Crystal  Space group  Case  Method  Result
Cr1 P4 V3  Pm  fixed CrMn3P4 cell  PBEsol+DMFT  maximum PM-phase persistent d-shell moment 0.218 μ_B; max. instantaneous d moment 1.873 μ_B; QP mass enhancement 1.238
Fe1 P2 Pd1 Sr1  F222  fixed SrPdFeAs2 cell  PBEsol+DMFT  maximum PM-phase persistent d-shell moment 1.747 μ_B; max. instantaneous d moment 2.280 μ_B